DFT results

1. H-passivated Si(001)-(2×1) with one P atom immediately below the reaction site, reaction SiCl2(g) + H* → SiHCl2* (insertion in a surface bond) at a surface Si atom, lateral cell area of 2.36 nm²: r2SCAN+rVV10 (remark: other bonds change too) zero-point correction to the reaction energy (from the separated reactants to the product) 0.07 eV
2. otherwise clean Si(001) surface in its 2×1 reconstruction under −3.0% in-plane strain, reaction SiH2* → SiH* + H* (decomposition of an adsorbed fragment; the group's H moves to a surface Si atom that is two bonds from its site) bridging the two atoms of one dimer (Si and Si), lateral cell area of 2.22 nm²: r2SCAN+rVV10 (remark: the path was followed in a higher electronic state) zero-point correction to the reaction energy -0.02 eV
3. Ge(001)-(2×1):H, reaction SiHSiH3(g) + H* → SiH2(SiH3)* (insertion in a surface bond) at a surface Sn atom next to Ge, lateral cell area of 2.56 nm²: r2SCAN+rVV10 (remark: a structure isn't fully relaxed) zero-point correction to the reaction energy (from the separated reactants to the product) 0.14 eV
4. otherwise clean germanium (001)-(2×1) surface whose top atomic layer is silicon, reaction H* + H* → H2(g) (recombinative desorption) at neighbouring atoms of two dimers in one row (Si-H and Si-H), lateral cell area of 2.56 nm²: r2SCAN+rVV10 (remark: a bare dimer is flat rather than buckled in some state; a state with two lone dangling bonds may have a lower, spin-polarized form) zero-point correction to the reaction energy (to the separated products) -0.16 eV
5. unpassivated Mo(110) surface, reaction OMe* → O* + CH3* (ligand's decomposition on a metal; following MeOH → OMe* + H), lateral cell area of 1.12 nm²: r2SCAN+rVV10 zero-point correction to the reaction energy -0.13 eV
6. Ti (0001) surface, no adsorbates, etch step CCl4(g) → CCl (on 4 Ti) + 3 Cl (each on 3 Ti) (CCl4 breaking its C-Cl bond), A = 1.19 nm² per surface cell: r2SCAN+rVV10 (remark: r2SCAN+rVV10's magnetism here may be an artefact) zero-point correction to the reaction energy (from the separated reactants to the product) -0.02 eV
7. bare GaAs(110), etch step (*AsF)(*F)GaF2 → the surface without it + GaF3(g) (GaF3 leaving; once the site has reacted with 3 F2), 1.35 nm² cell: r2SCAN+rVV10 zero-point correction to the reaction energy (to the separated products) -0.03 eV
8. bare amorphous InGaZnO4, etch step *Zn + *OH + HCl(g) → *Zn-Cl + H2O(g) (HCl turning OH into H2O, with its Cl going to Zn; once the site has reacted with 1 HCl), 1.16 nm² cell: r2SCAN+rVV10 (remark: one patch of a glass that a learned potential made) zero-point correction to the reaction energy (from the separated reactants to the separated products) 0.05 eV
9. clean MgO(100), etch step Br2(g) → Br (on 1 Mg) + Br (on 1 O) (Br2 breaking its Br-Br bond), 1.41 nm² slab model: r2SCAN+rVV10 (remark: the product is barely a minimum) zero-point correction to the reaction energy (from the separated reactants to the product) 0.01 eV
10. bare tetragonal SrTiO3(001), SrO-ended, etch step COF2(g) → COF (on 1 O and 2 Sr) + F (on 3 Sr and 1 Ti) (COF2 breaking its C-F bond), 1.21 nm² cell: r2SCAN+rVV10 zero-point correction to the reaction energy (from the separated reactants to the product) 0.03 eV
11. Si(001)-(2×1) with H on the surrounding sites and one Ga atom in the nearest non-bonded equivalent top-layer site, reaction Cl* + H* → HCl(g) (recombinative desorption) at neighbouring atoms of two dimers in one row (Si-Cl and Si-H), Ga not H-terminated, 2.36 nm² slab cell: r2SCAN+rVV10 zero-point correction to the reaction energy (to the separated products) -0.08 eV
12. amorphous SiBCN containing 8 atomic percent hydrogen (modeled as Si₂₈B₂₄N₅₄C₈H₁₀), reaction B-C + H2O → B-OH + H-C of one molecule with one B-C bond, at one 1.42 Å bond picked for a low transition state, with the attacked B bonded to 1 N and 1 C, and the leaving C to 1 B and 2 Si at angles of 117° and 125° to the bond: r2SCAN+rVV10 (remark: the glass is a bond-switching model; this glass's gap and easiest reactions may be those of defects; the molecule splits at another bond first; the attacked bond doesn't fully break) zero-point correction to the reaction energy (from the free gas and the empty glass) 0.15 eV